CCSD(T)//ωB97X-D3(BJ) run on the gas-phase dissociative electron attachment e⁻ + SiMe2(iBu) → SiMe(iBu)⁻ + CH3 (remark: not checked against measurements) finished: thermochemical reaction threshold ΔE(0 K) = 2.09 eV
r2SCAN run on Ir [Fm-3m], under a constant hydrostatic pressure of 4 GPa, in shear on (111) along [11-2], other stresses relaxed, stress and strain counted from the hydrostatic state finished: ρv² of the slowest elastic wave under 7% shear strain = 153.1 GPa, ρv² of the slowest elastic wave under 10.5% shear strain = 100.8 GPa
HSE06 run on 2H-AlN, Re substituting for Al, most stable configuration of each charge state (remark: not checked against measurements) finished: (+1/0) charge transition level above the VBM at -1.5% hydrostatic volume change = 3.192 eV, (+1/0) charge transition level above the VBM at +1.5% hydrostatic volume change = 3.192 eV, ε(+1/0) − E_VBM at -2% biaxial (001) strain = 3.358 eV, ε(+1/0) − E_VBM at +2% biaxial (001) strain = 3.023 eV, CTL (+1/0) from the valence band edge at -1% strain, [100] uniaxial loading, most favourable orientation = 3.238 eV, CTL (+1/0) from the valence band edge at +1% strain, [100] uniaxial loading, most favourable orientation = 3.171 eV
r2SCAN run on Ni-Ga compound Ni5Ga3 [Cmmm], with lattice parameters ordered a < b (remark: not checked against measurements) finished: ballistic conductance per unit area across the (111) plane = 0.582 ×10¹⁵ S/m², orientation-averaged ballistic conductance per unit area = 0.577 ×10¹⁵ S/m²
HSE06 run on α-Al2O3 [R-3c], P substituting for O, q = +5, P displaced from the lattice site on relaxation, similar to a vacancy–interstitial complex finished: phosphorus–oxygen separation (2 closest O atoms neighbouring P or its initial position) = 1.53 angstrom, longitudinal force constant between P and each of the 2 nearest O atoms neighboring it or its starting site = 37.5 eV/Å², phosphorus–aluminum separation (2 closest Al atoms neighbouring P or its initial position) = 2.90 angstrom, longitudinal force constant between P and each of the 2 nearest Al atoms neighboring it or its starting site = 2.4 eV/Å², d(P–Al) for the 3rd–4th closest Al atoms among the neighbours of P and of its original site = 2.94 angstrom, longitudinal spring constant between phosphorus and its 3rd through 4th nearest aluminum atoms among the neighbors of its relaxed and initial positions = 3.5 eV/Å²
HSE06 on r2SCAN geometries run on a-In–Ga–Zn–O with cation ratio In:Ga:Zn = 4:2:3, O atom (bonded to 2 In and 1 Zn; 3.38 Å from the defect) at an O vacancy holding one H (charge -1; as H on metal; the missing O was bonded to 3 In; nearest metals In at 1.4 Å, In at 2.1 Å, In at 2.3 Å, Zn at 2.9 Å and Zn at 3.3 Å) (remark: such values missed their lab check; a learned potential made the glass; it may ionize in a larger cell; metals trap two of the electrons, and in HSE06 such forms are almost never as stable as charge +1) finished: ¹⁷O quadrupolar coupling constant C_Q = 5.09 MHz
a collision-limit estimate on CCSD(T)//PBE0-D3(BJ) run on gas-phase reaction Pt(EtCp)2 → Pt(EtCp) + EtCp (remark: not checked against measurements) finished: log10 of the upper-bound first-order rate constant (s⁻¹) in the high-pressure limit at 200 °C = -16.2, log10 of the upper-bound first-order rate constant (s⁻¹) in the high-pressure limit at 300 °C = -9.6, log10 of the upper-bound first-order rate constant (s⁻¹) in the high-pressure limit at 400 °C = -4.9
HSE06+D3(BJ)//r2SCAN+rVV10 run on Sn_6 cluster on α-cristobalite SiO2(101) functionalized with F at 4.9 per nm², before reaction with the surface (remark: the same calculation in r2SCAN+rVV10 missed its lab check; the flat form isn't level) finished: energy of the heaped or upright form less the flat-lying form = -1.49 eV